formula, case, method, remark, result
InGaZnO4 quenched into the amorphous state at 3 K ps⁻¹, "O atom (bonded to 2 In and 1 Ga; 3.00 Å from the defect) at an O vacancy holding one H (charge +1; as H on metal; the missing O was bonded to 1 In and 2 Ga; nearest metals Ga at 1.5 Å, Ga at 2.0 Å, In at 2.5 Å, In at 3.2 Å and Ga at 3.6 Å)", r2SCAN meta-GGA, such values missed their lab check; a learned potential made the glass; includes a lasting rearrangement of the glass, quadrupole coupling C_Q of ¹⁷O 5.24 MHz; field-gradient asymmetry η 0.14
amorphous In-Ga-Zn oxide (In:Ga:Zn = 10:1:1), "O atom (bonded to 4 In; 2.95 Å from the defect) at an O vacancy holding one H (charge +1; as H on metal; the missing O was bonded to 2 In, 1 Ga and 1 Zn; nearest metals In at 2.1 Å, Zn at 2.2 Å, In at 2.2 Å, Ga at 2.4 Å and In at 3.6 Å)", HSE06 on r2SCAN geometries, such values missed their lab check; a learned potential made the glass, quadrupole coupling C_Q of ¹⁷O 1.99 MHz